[DFT (r2SCAN)] amorphous InGaZnO4, O atom (bonded to 1 Ga and 2 Zn; 3.12 Å from the defect) at an O vacancy (charge +2; the missing O was bonded to 1 Ga and 2 Zn; nearest metals Zn at 2.6 Å, Zn at 2.8 Å, Zn at 2.9 Å, Ga at 2.9 Å and Ga at 3.5 Å) (remark: such values missed their lab check; a learned potential made the glass): ¹⁷O quadrupole coupling constant (C_Q) = 5.96 MHz, quadrupolar asymmetry = 0.38